Calculated properties

Task: estimate the DFT-r2SCAN result for interstitial F at the coincidence interface of Al3Sc(111) with Ti(0001) (one solute atom per 0.87 nm², matched at 1:4 surface cells, rotated by 0°, Ti strained by -1.6% and -1.6%) (remark: this method missed its lab check; an idealized interface, with no sites tried inside the Ti; the conductor would break within itself first).
Answer: Rice-Wang change in work of separation per solute atom, solute on the Ti fracture surface (negative if embrittling) -2.13 eV and Δ(2γ_int), solute on the Ti fracture surface -0.39 J/m2

Task: estimate the r2SCAN+rVV10 result for the reaction NH3(g) + H* → NH2* + H2(g) (exchange with a surface group; the molecule's H atom bonds to the surface group's H atom, and the rest of the molecule stays on the surface) at a surface Ga atom on otherwise clean GaN(11-20) surface (surface cell area 1.14 nm²) (remark: the saddle covers only a later part of the step).
Answer: TS distance between the two H atoms that become bonded 0.79 Å, R(N-H) in the transition-state geometry, bond broken 2.02 Å, R(Ga-H) in the transition-state geometry, bond broken 3.59 Å and lower bound on the imaginary frequency of the transition state 139 1/cm

Q: What does rev-vdW-DF2 give for a van der Waals stack of two oppositely oriented ZrSe2 monolayers in the AbC AcB arrangement (at 8 GPa vertical pressure, sites listed from the bottom up, capitals for anions) (remark: not checked against measurements; sensitive to the choice of valence shells)?
A: The interlayer spacing d (between the facing atomic planes) is 2.531 Å.

Task: estimate the r2SCAN+rVV10 result for the pristine monoclinic ZrO2(-111) slab after swapping 3.0 O atoms per nm² for 2 F atoms each (surface unit cell of 1.33 nm²) (remark: from a provisional projection).
Answer: mean ICOHP of the intact Zr–O back bonds before modification, for surface Zr bonded to 1 F of the added atoms -3.88 eV and average Zr-O back-bond ICOHP after surface modification (unbroken bonds, surface Zr with 1 added F) -4.00 eV

Task: estimate the PBE0-D3(BJ) result for gaseous ZnCpMe.
Answer: electric dipole moment 0.14 D, energy of the highest occupied molecular orbital -6.75 eV, theoretical HOMO–LUMO gap 6.44 eV, E_ZPVE 311.8 kJ/mol, standard-state entropy at 298 K 355 J/(mol K) and harmonic vibrational frequency of the most intense IR band 807 1/cm

Task: estimate the r2SCAN+rVV10 result for a freestanding HfO2 membrane with (111) faces and 2 cation layers, derived from the monoclinic P21/c polymorph (with 4 adsorbed H2O per face in a 49 Å² surface unit cell) (remark: this method missed its lab check).
Answer: E_surf (mean of both faces, relative to the crystal and free H2O at 0 K) -0.17 J/m2 and energy of adsorption on the initially bare film, per H2O (negative when energetically favoured) -1.401 eV

Task: estimate the DD-r2SCAN result for Pt on Ga's site in InGaZnO4 in P2/m (with its cations ordered, in its lowest form at each charge) (remark: not checked against measurements).
Answer: defect relaxation volume for q = 0 6.0 Å³

Q: What does r2SCAN-D4//ωB97X-D3(BJ) give for the gas-phase dissociative electron attachment e⁻ + Hf(NMe2)2(OiPr) → Hf(NMe2)(OiPr)⁻ + NMe2 (remark: not checked against measurements)?
A: The thermodynamic energy threshold E_thr at 0 K is 3.59 eV.